When HfTi₂N₄ (C2/m) is calculated with r2SCAN, the cell volume per atom is 10 Å³ per atom.

We ran r²SCAN+rVV10 on CdTe₂ (Pa3̄) and found that its cell volume per atom is 31 Å³ per atom.

We ran r2SCAN on GaV₃Mo₁₆S₃₂ (P4̄3m) and found that its compression modulus is 97 GPa.

When Sc(AsF₆)F₂ (P1̄) is calculated with HSE06+D3, the cell volume per atom is 16 Å³ per atom.

When Ti₃W₄B₈ (Immm) is calculated with r2SCAN, the formation energy per atom is -0.8 eV/atom.

We ran r2SCAN on PdB (Fm-3m) and found that its formation energy per atom is 0.4 eV/atom.

When NiFeHfO₅ (P2₁/c) is calculated with r²SCAN+U, the crystallographic density Dx is 7.48 g/cm³ and the energy relative to competing phases is 86 meV/atom.

When Co₂Be₉Si (P4̄m2) is calculated with r2SCAN, the crystallographic density Dx is 3.90 g/cm³, the energy relative to competing phases is -59 meV/atom and the cohesive energy of the solid is 4.25 eV/atom.

We ran r2SCAN on the Mn₂Co₃Ga (100) surface (Cmmm) and found that its γ_surf is 2.1 J/m2.

When Nb₂Cr₄C₃ (P4mm) is calculated with r2SCAN, the crystallographic density Dx is 6.73 g/cm³, the energy relative to competing phases is 92 meV/atom, the cohesive energy of the solid is 5.71 eV/atom and the Fermi-level density of states is 0.33 per eV per atom.

We ran r2SCAN on NbCoAl (Imma) and found that its site magnetic moment (max.) is 1.48 μ_B, its saturation magnetic polarisation Js is 0.43 T, its absolute value of the spin polarization at EF is 32 % and its energy by which FM order is favored over the best competing order is 10 meV per magnetic atom.

We ran r2SCAN on AlSi₃N₅ (P2₁/c) and found that its magnetization M is 0.0 μB per atom.

We ran r²SCAN+U on Ca₂Cu₃Mn₃Tc₈O₂₄ (P4̄m2) and found that its cell volume per atom is 11 Å³ per atom.

We ran r²SCAN+rVV10 on Ti3Te7 (C2/m) and found that its cell volume per atom is 28 Å³ per atom.

We ran PET-OMat, harmonic, on a structure that the potential relaxed and DFT didn't on Na₂TcPb (P6̄m2) and found that its minimum optical mode frequency at Γ from a machine-learning force field (MLFF, imaginary modes negative) is 4 cm⁻¹, its highest Γ-point phonon frequency without LO-TO splitting (machine-learning potential) is 249 cm⁻¹, its lowest vibrational wavenumber among modes that double the unit cell (machine-learned force field, negative when imaginary) is 2 cm⁻¹, its MLIP minimum phonon frequency ω_min (negative if imaginary, otherwise 0) is 0 cm⁻¹, its highest phonon frequency from a machine-learned interatomic potential is 249 cm⁻¹ and its average vibrational frequency calculated with a machine-learned force field is 110 cm⁻¹.

When Cu2GaBS4 (I-42m) is calculated with r²SCAN+rVV10, the shear modulus of elasticity is 49 GPa and the Young's modulus is 127 GPa.

We ran HSE06 on Y₄InN₅ (R3m) and found that its calculated electronic band gap is 2.2 eV.

When PdSc₂O₄ (Immm) is calculated with r2SCAN, the cell volume per atom is 13 Å³ per atom.

When Hf2NbO6 (P21/c) is calculated with r2SCAN, the cell volume per atom is 12 Å³ per atom.

We ran r2SCAN on NaSrNbVO6 (P21) and found that its shear modulus of elasticity is 86 GPa and its Young's modulus is 207 GPa.

We ran r²SCAN+DMFT at 600 K with J = 0.57 eV and a fixed double counting on TiW₃Fe₄ (Im3̄m) (j: 0.57, double counting: fixed, bands: r2scan, kelvin: 600) and found that its percentage of magnetic-ion-derived states at the poorer edge of the DMFT gap Eg, reported as 0 if Eg is zero or set by a wide band is 0.00 %.

We ran r2SCAN on La₂Co₂GeSi (P4mm) and found that its site magnetic moment (max.) is 1.10 μ_B, its saturation magnetic polarisation Js is 0.00 T, its absolute value of the spin polarization at EF is 0.00 % and its energy by which FM order is favored over the best competing order is -20 meV per magnetic atom.

When Mn₇SiO₁₆ (Cmmm) is calculated with r²SCAN+U, the cell volume per atom is 9 Å³ per atom.

When the (101) surface of Cs3MnCl5 (I4/mcm) is calculated with r²SCAN+U, the γ_surf is 0.2 J/m2.